First-principles data

* monoclinic zirconium(IV) oxide, W atom occupying a Zr lattice site, charge -1, spin 3/2, about C1 symmetry, nucleus: Zr with 7 O at 2.05 to 2.27 Å, 3.18 Å from the atom with the most spin: HSE06 hybrid DFT (remark: hardly checked against measurements for such a metal; the isotropic part lacks core polarization) b(⁹¹Zr) (axial hf coupling, A∥ = a + 2b) -0.23 MHz